Computed values

- Mo2IrRh (Cmmm): HSE energy of formation -0.29 eV per atom
- tetragonal In₄GeSb₂Se (I4̄2m, No. 121): DFT-LDA energy of formation -0.13 eV per atom
- trigonal LaRhBiO₆ (P312, No. 149): r2SCAN+rVV10 energy of formation -1.77 eV per atom
- orthorhombic LiTiNO (Pmmn, No. 59): r²SCAN energy of formation -2.24 eV per atom